DFT results

DFT-r2SCAN predicts that CsSr6Nb16O32 (Pmm2, no. 25) has a volume of 14.4 Å³/atom. DFT-r2SCAN predicts that Mg2ScSbO6 (R-3, no. 148) has a static permittivity that screens a point charge of 12.8. DFT-r2SCAN gives the (111) surface plane of lanthanum trialuminide (LaAl3) (Cmcm, no. 63) a work function of 3.80 eV. DFT-r2SCAN predicts that Ba2Ca2MgSi2N6 (C2/c) has a calculated band gap of 2.60 eV.